First-principles data

- monoclinic sodium silver niobium oxide NaAgNb₆O₁₆ in C2, #5: r²SCAN computed band gap 2.0 eV
- orthorhombic gallium aluminum antimonide Ga₄AlSb₅ in Imm2, #44, +6.75% shear strain between [001] and [010]: HSE computed band gap 0.5 eV; vs measured: Al0.2Ga0.8Sb (alloy, F-43m): band gap 0.94 eV (300 K, cast ingot, p-type 8.6e17 to 2.8e18 cm-3, optical)
- SnB2TiO6 in R-3, +1.6% biaxial strain in the (11-20) plane, other dimensions held: HSE computed band gap 3.4 eV
- tetragonal intermetallic Zr₃Au₂Cd in P4/mmm, #123: HSE03+SOC computed band gap 0.0 eV
- rhombohedral intermetallic LaPtCuGa in R3m, #160: r²SCAN computed band gap 0.0 eV
- cubic intermetallic Ti₆PdPt in Pm3̄, #200: GGA-PBEsol computed band gap 0.0 eV
- dehydroxylated pyrophyllite (Al₂Si₄O₁₁), +1.5% uniaxial strain along [010]: LDA computed band gap 4.2 eV
- trigonal TeAsCl in P3m1, #156: HISS+SOC computed band gap 1.8 eV
- rhombohedral mercury cadmium sulfide Hg₃Cd₅S₈ in R3m, #160: HSE12s+SOC computed band gap 1.3 eV
- Mg2CdHgS2Se2 in Pmm2, +1.5% biaxial strain in the (010) plane: DD-r2SCANH+SOC computed band gap 2.5 eV
- monoclinic lithium nitride LiN₃ in C2/m, #12: HISS computed band gap 5.4 eV
- BaSrPtO3 in C2/m: DSH computed band gap 3.3 eV
- FrK2I2Br in Cm, on the lattice of FrRb2I2Br: r2SCAN0 computed band gap 5.5 eV
- Hf2Al in I4/mcm: r2SCAN+rVV10 computed band gap 0.0 eV
- tetragonal strontium nickel silicide SrNiSi in P4/nmm, #129, -1% biaxial strain in the (001) plane: HSE computed band gap 0.0 eV
- rhombohedral scandium gallium aluminum nitride Sc₂GaAl₂N₅ in R3m, #160, on the lattice of Sc2InAl2N5: GW (G0W0 from r2SCAN) computed band gap 1.9 eV
- InAl3AsSb3 in R3m, on the lattice of InAl3PSb3: HSE computed band gap 1.2 eV
- LiAgPb2Br6 in R3: r²SCAN computed band gap 3.4 eV
- GaSb-I: SCAN computed band gap 0.0 eV; vs measured: band gap 0.73 eV (zinc blende, 300 K, direct)
- trigonal zirconium niobium aluminum carbide ZrNbAlC in P3̄m1, #164: PBEsol+DMFT computed band gap 0.0 eV
- Y4SnGe3 in Cm: HSE computed band gap 0.0 eV
- LiY2AuO2Te2 in P-4m2: GW (G0W0 from HSE06) computed band gap 1.7 eV
- rhombohedral hafnium arsenide HfAs in R3m, #160: LDA computed band gap 0.0 eV
- tetragonal potassium bismuth fluoride KBiF₄ in P4/mmm, #123: HSE computed band gap 4.9 eV